Computed values

At the r2SCAN meta-GGA level, orthorhombic NbW₂IrO₈ (Cmmm) shows a computed band gap of 0.00 eV.